* Y$_5$AgIn$_4$ (space group P4/mmm, no. 123): DFT-LDA mean density of states in a window of roughly ±0.2 eV centred on E$_F$ 0.754 states/eV per atom
* Ni$_3$Bi$_2$Te$_2$ (space group C2/m, no. 12): PET-OMat-S (machine-learned potential) wavenumber of the lowest-lying optical phonon at the Brillouin zone centre (negative if imaginary) 54.76 cm^-1
* Ca$_2$AlNbO$_6$ (space group Fm-3m, no. 225), using the Sr$_2$AlNbO$_6$ cell parameters: HSE06 hybrid DFT mean nearest-neighbour distance 2.086 Å, ⟨d⟩ from the Ca site to its 12 NNs 2.748 Å
* CrOCl (chromium(III) oxychloride), 2D form, uniaxial strain of -0.5% in the sheet plane, transverse to the shortest primitive vector: HSE06 hybrid DFT E$_{vac}$ − E$_{CBM}$ 4.24 eV
* CBr$_2$OS (space group P2$_1$/c, no. 14), using the CCl$_2$OS cell parameters: DD-r2SCANH+SOC calculated lowest direct band-gap energy E$_{dir}$ 4.265 eV
* CsLi$_3$Ta$_4$Se$_{12}$ (space group Im-3, no. 204): DFT (PBEsol) mean atomic volume 22.2 Å³ per atom
* LiFeI$_4$ (space group P2/m, no. 10), NSP calculation: r2SCAN+rVV10 a 7.036 Å, cell parameter along the b axis 3.818 Å, c 6.998 Å, ρ$_{calc}$ 5.284 g/cm3, mean nearest-neighbour distance 2.668 Å
* MoOs$_3$ (space group Pmmn, no. 59), +0.75% (100) biaxial strain: PET-OMAD-S (machine-learned potential) E$_{strained}$ − E$_{unstrained}$ 3.757 meV per atom, avg. in-plane stress (+ = tension) 5.378 GPa